Computed values

HfTe [P-6m2] by r2SCAN+rVV10 -> transport spin polarization (negative if minority spins dominate) 0.00 %, r.m.s. velocity on the Fermi surface 2.94 10⁵ m/s, ħω_p (minimum over directions) 0.84 eV, ρ_0λ 224.3 10⁻¹⁶ Ω m², ρλ figure of merit along the optimum axis 217.3 10⁻¹⁶ Ω m², highest ρλ among the transport axes 228.0 10⁻¹⁶ Ω m²
Lu4GeAs3 [Pm-3m] by r2SCAN meta-GGA -> transport spin polarization (negative if minority spins dominate) 0.00 %, ħω_p (minimum over directions) 3.53 eV, ħω_p (largest principal component) 3.53 eV, ρ_0λ 26.8 10⁻¹⁶ Ω m², ρλ figure of merit along the optimum axis 26.8 10⁻¹⁶ Ω m², highest ρλ among the transport axes 26.8 10⁻¹⁶ Ω m²
Ga2AuLi [Fm-3m] by r2SCAN meta-GGA -> transport spin polarization (negative if minority spins dominate) 0.00 %, ħω_p (minimum over directions) 7.34 eV, ħω_p (largest principal component) 7.34 eV, ρ_0λ 11.3 10⁻¹⁶ Ω m², ρλ figure of merit along the optimum axis 11.3 10⁻¹⁶ Ω m², highest ρλ among the transport axes 11.3 10⁻¹⁶ Ω m²
Sn2PbAs2 [R-3m] by r2SCAN meta-GGA -> transport spin polarization (negative if minority spins dominate) 0.00 %, ħω_p (minimum over directions) 3.99 eV, ħω_p (largest principal component) 4.96 eV, ρ_0λ 24.4 10⁻¹⁶ Ω m², ρλ figure of merit along the optimum axis 19.8 10⁻¹⁶ Ω m², highest ρλ among the transport axes 27.6 10⁻¹⁶ Ω m²
Ta2ZrS6 [P-31m] by r2SCAN+rVV10 -> transport spin polarization (negative if minority spins dominate) 0.00 %, r.m.s. velocity on the Fermi surface 4.83 10⁵ m/s, ħω_p (minimum over directions) 1.29 eV, ρ_0λ 19.5 10⁻¹⁶ Ω m², ρλ figure of merit along the optimum axis 13.7 10⁻¹⁶ Ω m², highest ρλ among the transport axes 135.9 10⁻¹⁶ Ω m²
Pd4Mo3 [R-3] by r2SCAN meta-GGA -> transport spin polarization (negative if minority spins dominate) 0.00 %, ħω_p (minimum over directions) 2.70 eV, ħω_p (largest principal component) 2.81 eV, ρ_0λ 14.8 10⁻¹⁶ Ω m², ρλ figure of merit along the optimum axis 14.1 10⁻¹⁶ Ω m², highest ρλ among the transport axes 15.1 10⁻¹⁶ Ω m²
ZrSc3N3 [I-43m] by r2SCAN meta-GGA -> transport spin polarization (negative if minority spins dominate) 0.00 %, ħω_p (minimum over directions) 1.97 eV, ħω_p (largest principal component) 1.97 eV, ρ_0λ 33.6 10⁻¹⁶ Ω m², ρλ figure of merit along the optimum axis 33.6 10⁻¹⁶ Ω m², highest ρλ among the transport axes 33.6 10⁻¹⁶ Ω m²
AlZn4Au5 [P4/mmm] by r2SCAN meta-GGA -> transport spin polarization (negative if minority spins dominate) 0.00 %, ħω_p (minimum over directions) 8.00 eV, ħω_p (largest principal component) 8.33 eV, ρ_0λ 10.3 10⁻¹⁶ Ω m², ρλ figure of merit along the optimum axis 10.0 10⁻¹⁶ Ω m², highest ρλ among the transport axes 10.9 10⁻¹⁶ Ω m²
BiMgLi2 [Fm-3m] by r2SCAN+rVV10 -> transport spin polarization (negative if minority spins dominate) 0.00 %, r.m.s. velocity on the Fermi surface 9.68 10⁵ m/s, ħω_p (minimum over directions) 6.02 eV, ρ_0λ 13.7 10⁻¹⁶ Ω m², ρλ figure of merit along the optimum axis 13.7 10⁻¹⁶ Ω m², highest ρλ among the transport axes 13.7 10⁻¹⁶ Ω m²
SbI2 [Fd-3m] by r2SCAN+rVV10 -> transport spin polarization (negative if minority spins dominate) 0.00 %, r.m.s. velocity on the Fermi surface 3.25 10⁵ m/s, ħω_p (minimum over directions) 1.89 eV, ρ_0λ 47.7 10⁻¹⁶ Ω m², ρλ figure of merit along the optimum axis 47.7 10⁻¹⁶ Ω m², highest ρλ among the transport axes 47.7 10⁻¹⁶ Ω m²
PtGaO2 [P63/mmc] by r2SCAN meta-GGA -> transport spin polarization (negative if minority spins dominate) 0.00 %, ħω_p (minimum over directions) 0.47 eV, ħω_p (largest principal component) 5.56 eV, ρ_0λ 22.9 10⁻¹⁶ Ω m², ρλ figure of merit along the optimum axis 15.3 10⁻¹⁶ Ω m², r.m.s. velocity on the Fermi surface 9.04 10⁵ m/s
Pt2Pd4B [Fddd] by r2SCAN meta-GGA -> transport spin polarization (negative if minority spins dominate) 0.00 %, ħω_p (minimum over directions) 4.95 eV, ħω_p (largest principal component) 5.13 eV, ρ_0λ 9.7 10⁻¹⁶ Ω m², ρλ figure of merit along the optimum axis 9.2 10⁻¹⁶ Ω m², highest ρλ among the transport axes 10.0 10⁻¹⁶ Ω m²
Al3Ga3Zn5 [R3m] by r2SCAN meta-GGA -> transport spin polarization (negative if minority spins dominate) 0.00 %, ħω_p (minimum over directions) 7.60 eV, ħω_p (largest principal component) 8.80 eV, ρ_0λ 8.5 10⁻¹⁶ Ω m², ρλ figure of merit along the optimum axis 7.8 10⁻¹⁶ Ω m², highest ρλ among the transport axes 10.6 10⁻¹⁶ Ω m²
LuTaB4 [P6/mmm] by r2SCAN meta-GGA -> transport spin polarization (negative if minority spins dominate) 0.00 %, ħω_p (minimum over directions) 3.73 eV, ħω_p (largest principal component) 5.12 eV, ρ_0λ 18.4 10⁻¹⁶ Ω m², ρλ figure of merit along the optimum axis 15.4 10⁻¹⁶ Ω m², highest ρλ among the transport axes 29.7 10⁻¹⁶ Ω m²
NiTeS [Pnma] by r2SCAN meta-GGA -> transport spin polarization (negative if minority spins dominate) 0.00 %, ħω_p (minimum over directions) 2.25 eV, ħω_p (largest principal component) 3.59 eV, ρ_0λ 21.4 10⁻¹⁶ Ω m², ρλ figure of merit along the optimum axis 14.1 10⁻¹⁶ Ω m², highest ρλ among the transport axes 32.9 10⁻¹⁶ Ω m²
Ba2BiHfO6 [Fm-3m] by r2SCAN meta-GGA -> transport spin polarization (negative if minority spins dominate) 0.00 %, ħω_p (minimum over directions) 2.69 eV, ħω_p (largest principal component) 2.69 eV, ρ_0λ 30.1 10⁻¹⁶ Ω m², ρλ figure of merit along the optimum axis 30.1 10⁻¹⁶ Ω m², highest ρλ among the transport axes 30.1 10⁻¹⁶ Ω m²
GaZn3Y4 [R-3m] by r2SCAN meta-GGA -> transport spin polarization (negative if minority spins dominate) 0.00 %, ħω_p (minimum over directions) 3.50 eV, ħω_p (largest principal component) 3.59 eV, ρ_0λ 15.4 10⁻¹⁶ Ω m², ρλ figure of merit along the optimum axis 15.3 10⁻¹⁶ Ω m², highest ρλ among the transport axes 15.8 10⁻¹⁶ Ω m²
YTe3 [Cmcm] by r2SCAN+rVV10 -> transport spin polarization (negative if minority spins dominate) 0.00 %, r.m.s. velocity on the Fermi surface 14.85 10⁵ m/s, ħω_p (minimum over directions) 0.57 eV, ρ_0λ 20.6 10⁻¹⁶ Ω m², ρλ figure of merit along the optimum axis 13.4 10⁻¹⁶ Ω m², plasma frequency along the a axis 7.23 eV
Sc3SiN2 [P63/mmc] by r2SCAN meta-GGA -> transport spin polarization (negative if minority spins dominate) 0.00 %, ħω_p (minimum over directions) 1.56 eV, ħω_p (largest principal component) 4.24 eV, ρ_0λ 24.5 10⁻¹⁶ Ω m², ρλ figure of merit along the optimum axis 17.7 10⁻¹⁶ Ω m², highest ρλ among the transport axes 108.0 10⁻¹⁶ Ω m²
BaGa2Al2 [I4/mmm] by r2SCAN meta-GGA -> transport spin polarization (negative if minority spins dominate) 0.00 %, ħω_p (minimum over directions) 2.41 eV, ħω_p (largest principal component) 4.21 eV, ρ_0λ 26.4 10⁻¹⁶ Ω m², ρλ figure of merit along the optimum axis 21.2 10⁻¹⁶ Ω m², highest ρλ among the transport axes 52.4 10⁻¹⁶ Ω m²
PbMg2N [R-3m] by r2SCAN meta-GGA -> transport spin polarization (negative if minority spins dominate) 0.00 %, ħω_p (minimum over directions) 2.43 eV, ħω_p (largest principal component) 7.02 eV, ρ_0λ 15.6 10⁻¹⁶ Ω m², ρλ figure of merit along the optimum axis 11.8 10⁻¹⁶ Ω m², highest ρλ among the transport axes 43.8 10⁻¹⁶ Ω m²
MgTi3N4 [Pm-3m] by r2SCAN meta-GGA -> transport spin polarization (negative if minority spins dominate) 0.00 %, ħω_p (minimum over directions) 5.58 eV, ħω_p (largest principal component) 5.58 eV, ρ_0λ 11.0 10⁻¹⁶ Ω m², ρλ figure of merit along the optimum axis 11.0 10⁻¹⁶ Ω m², highest ρλ among the transport axes 11.0 10⁻¹⁶ Ω m²
Ge4S5 [I4/m] by r2SCAN+rVV10 -> transport spin polarization (negative if minority spins dominate) 0.00 %, r.m.s. velocity on the Fermi surface 6.68 10⁵ m/s, ħω_p (minimum over directions) 3.59 eV, ρ_0λ 18.8 10⁻¹⁶ Ω m², ρλ figure of merit along the optimum axis 12.1 10⁻¹⁶ Ω m², highest ρλ among the transport axes 25.9 10⁻¹⁶ Ω m²
ZnGa3Al4 [P4/mmm] by r2SCAN meta-GGA -> transport spin polarization (negative if minority spins dominate) 0.00 %, ħω_p (minimum over directions) 11.57 eV, ħω_p (largest principal component) 12.04 eV, ρ_0λ 5.7 10⁻¹⁶ Ω m², ρλ figure of merit along the optimum axis 5.6 10⁻¹⁶ Ω m², highest ρλ among the transport axes 5.9 10⁻¹⁶ Ω m²
InCd [P4/mmm] by r2SCAN+rVV10 -> transport spin polarization (negative if minority spins dominate) 0.00 %, r.m.s. velocity on the Fermi surface 16.07 10⁵ m/s, ħω_p (minimum over directions) 9.83 eV, ρ_0λ 7.3 10⁻¹⁶ Ω m², ρλ figure of merit along the optimum axis 6.8 10⁻¹⁶ Ω m², highest ρλ among the transport axes 8.5 10⁻¹⁶ Ω m²
TaHf3N4 [Pm-3m] by r2SCAN meta-GGA -> transport spin polarization (negative if minority spins dominate) 0.00 %, ħω_p (minimum over directions) 9.08 eV, ħω_p (largest principal component) 9.08 eV, ρ_0λ 6.3 10⁻¹⁶ Ω m², ρλ figure of merit along the optimum axis 6.3 10⁻¹⁶ Ω m², highest ρλ among the transport axes 6.3 10⁻¹⁶ Ω m²
Al4Cu [Cmmm] by r2SCAN meta-GGA -> transport spin polarization (negative if minority spins dominate) 0.00 %, ħω_p (minimum over directions) 7.59 eV, ħω_p (largest principal component) 8.79 eV, ρ_0λ 8.1 10⁻¹⁶ Ω m², ρλ figure of merit along the optimum axis 7.4 10⁻¹⁶ Ω m², highest ρλ among the transport axes 9.6 10⁻¹⁶ Ω m²
Sn2HgAs2 [R-3m] by r2SCAN+rVV10 -> transport spin polarization (negative if minority spins dominate) 0.00 %, r.m.s. velocity on the Fermi surface 9.87 10⁵ m/s, ħω_p (minimum over directions) 4.32 eV, ρ_0λ 17.9 10⁻¹⁶ Ω m², ρλ figure of merit along the optimum axis 15.7 10⁻¹⁶ Ω m², highest ρλ among the transport axes 24.7 10⁻¹⁶ Ω m²
In2TlS4 [I-4] by r2SCAN meta-GGA -> transport spin polarization (negative if minority spins dominate) -7 %, ħω_p (minimum over directions) 0.86 eV, ħω_p (largest principal component) 2.21 eV, ρ_0λ 40.9 10⁻¹⁶ Ω m², ρλ figure of merit along the optimum axis 30.2 10⁻¹⁶ Ω m², highest ρλ among the transport axes 140.0 10⁻¹⁶ Ω m²
purple gold (Al2Au) by r2SCAN meta-GGA -> transport spin polarization (negative if minority spins dominate) 0.00 %, ħω_p (minimum over directions) 7.77 eV, ħω_p (largest principal component) 7.77 eV, ρ_0λ 10.1 10⁻¹⁶ Ω m², ρλ figure of merit along the optimum axis 10.1 10⁻¹⁶ Ω m², highest ρλ among the transport axes 10.1 10⁻¹⁶ Ω m²
AlSiC2 [P-4m2] by r2SCAN meta-GGA -> transport spin polarization (negative if minority spins dominate) 0.00 %, ħω_p (minimum over directions) 1.86 eV, ħω_p (largest principal component) 5.32 eV, ρ_0λ 14.8 10⁻¹⁶ Ω m², ρλ figure of merit along the optimum axis 10.7 10⁻¹⁶ Ω m², highest ρλ among the transport axes 60.0 10⁻¹⁶ Ω m²
Cu3Zn [I4/mmm] by r2SCAN meta-GGA -> transport spin polarization (negative if minority spins dominate) 0.00 %, ħω_p (minimum over directions) 9.28 eV, ħω_p (largest principal component) 9.64 eV, ρ_0λ 6.8 10⁻¹⁶ Ω m², ρλ figure of merit along the optimum axis 6.5 10⁻¹⁶ Ω m², highest ρλ among the transport axes 6.9 10⁻¹⁶ Ω m²